MgMoN2 (space group P63/mmc), -3% biaxial strain in the (10-10) plane; r²SCAN; energy relative to the unstrained cell: 35.43 meV/atom; mean in-plane stress, positive in tension: -20.29 GPa
AgInGa<sub>4</sub>S<sub>4</sub>Se<sub>4</sub> (space group P-42m, No. 111), shear strain of +2.25% between the [110] and [001] directions; LDA; energy relative to the unstrained cell: 0.772 meV/atom; shear stress: 0.485 GPa
gold, +1.5% (111) biaxial strain; r²SCAN (remark: doubtful: the k-mesh, or the interpolation on it, may be too coarse); energy relative to the unstrained cell: 0.701 meV/atom; mean in-plane stress, positive in tension: 1.110 GPa
Y<sub>6</sub>MoO<sub>12</sub> (yttrium molybdenum oxide) (space group R-3, No. 148), ε_[11-20] = -1.5%, uniaxial; PET-MAD-S 1.6 (machine-learned potential); energy relative to the unstrained cell: 1.622 meV/atom; uniaxial stress, positive in tension: -2.566 GPa
HfTe (hafnium telluride) (space group I4<sub>1</sub>md, No. 109), shear strain of +4.5% between the [110] and [001] directions; PBEsol; energy relative to the unstrained cell: 7.454 meV/atom; shear stress: 2.409 GPa
wurtzite zinc monosulfide (space group P6<sub>3</sub>mc, No. 186), uniaxially strained by +2.25% along [1-100], zero transverse strain; Stillinger-Weber (force field); energy relative to the unstrained cell: 3.099 meV/atom; uniaxial stress, positive in tension: 2.171 GPa
Sr<sub>2</sub>H<sub>4</sub>SeS<sub>3</sub> (space group Cm, No. 8), ε_[001] = -2%, uniaxial; r²SCAN+D3(BJ); energy relative to the unstrained cell: 0.546 meV/atom; uniaxial stress, positive in tension: -0.369 GPa
9R-BaRuO3 (space group R-3m), +1.6% uniaxial strain along [0001], other dimensions held; HSE12s+SOC; energy relative to the unstrained cell: 2.627 meV/atom; uniaxial stress, positive in tension: 3.824 GPa
beryllium monoxide (space group P4<sub>2</sub>/mnm, No. 136), (001) biaxial strain, ε<sub>∥</sub> = +2.4%, ε<sub>⊥</sub> = 0; r²SCAN; energy relative to the unstrained cell: 11.21 meV/atom; mean in-plane stress, positive in tension: 10.61 GPa
cubic aluminum monophosphide, (111) biaxial strain, ε<sub>∥</sub> = -2.4%, ε<sub>⊥</sub> = 0; PBEsol; energy relative to the unstrained cell: 16.53 meV/atom; mean in-plane stress, positive in tension: -5.643 GPa
gamma-gallium monoselenide (space group R3m, No. 160), shear strain of +4.5% between the [11-20] and [1-100] directions; LDA; energy relative to the unstrained cell: 5.524 meV/atom; shear stress: 1.672 GPa
Hf2SnSe6 (space group P-3m1), +1% biaxial strain in the (0001) plane; LDA; energy relative to the unstrained cell: 2.101 meV/atom; mean in-plane stress, positive in tension: 1.394 GPa
Al<sub>2</sub>AsSb (space group R3m, No. 160), ε_[0001] = +1%, uniaxial; MACE-MPA-0 (machine-learned potential); energy relative to the unstrained cell: 0.755 meV/atom; uniaxial stress, positive in tension: 0.915 GPa
Rb-Mg-Bi compound RbMgBi (space group P4/nmm, No. 129), (110) biaxial strain, ε<sub>∥</sub> = -2.25%, ε<sub>⊥</sub> = 0; mBEEF; energy relative to the unstrained cell: 6.157 meV/atom; mean in-plane stress, positive in tension: -1.229 GPa
gupeiite (triiron silicide), uniaxially strained by -2.4% along [001], zero transverse strain; HSE06 (remark: doubtful); energy relative to the unstrained cell: -25.37 meV/atom; uniaxial stress, positive in tension: 4.790 GPa
rutile-type ruthenia, (110) biaxial strain, ε<sub>∥</sub> = +3%, ε<sub>⊥</sub> = 0; GFN1-xTB (tight binding); energy relative to the unstrained cell: 22.87 meV/atom; mean in-plane stress, positive in tension: 10.48 GPa
Hg<sub>2</sub>Mg<sub>4</sub>SeTe<sub>5</sub> (space group P3m1, No. 156), ε_[11-20] = +0.8%, uniaxial; PBEsol; energy relative to the unstrained cell: 0.180 meV/atom; uniaxial stress, positive in tension: 0.237 GPa
zinc-blende GaSb (space group F-43m), -1% biaxial strain in the (001) plane; r²SCAN; energy relative to the unstrained cell: 1.700 meV/atom; mean in-plane stress, positive in tension: -0.958 GPa
zinc-blende CdTe (space group F-43m), +1.6% uniaxial strain along [110]; r²SCAN; energy relative to the unstrained cell: 1.088 meV/atom; uniaxial stress, positive in tension: 0.618 GPa
spinel zinc gallium oxide, uniaxially strained by -1.5% along [111], zero transverse strain; r²SCAN+D3(BJ)-ATM; energy relative to the unstrained cell: 2.629 meV/atom; uniaxial stress, positive in tension: -5.516 GPa
AlInSbBi (space group Pmm2, No. 25), (010) biaxial strain, ε<sub>∥</sub> = -2.4%, ε<sub>⊥</sub> = 0; r²SCAN; energy relative to the unstrained cell: 13.04 meV/atom; mean in-plane stress, positive in tension: -2.760 GPa
Rh2O3(II)-type gallium sesquioxide, (010) biaxial strain, ε<sub>∥</sub> = +1%, ε<sub>⊥</sub> = 0; MACE-MPA-0 (machine-learned potential); energy relative to the unstrained cell: 2.688 meV/atom; mean in-plane stress, positive in tension: 4.315 GPa
V-Ni-Bi compound VNi<sub>6</sub>Bi (space group P4/mmm, No. 123), -2% (001) biaxial strain; SevenNet-0 (machine-learned potential); energy relative to the unstrained cell: 7.495 meV/atom; mean in-plane stress, positive in tension: -5.198 GPa
strontium thioaluminate (space group I422, No. 97), (110) biaxial strain, ε<sub>∥</sub> = +1.6%, ε<sub>⊥</sub> = 0; PBEsol+D3(BJ); energy relative to the unstrained cell: 4.378 meV/atom; mean in-plane stress, positive in tension: 1.913 GPa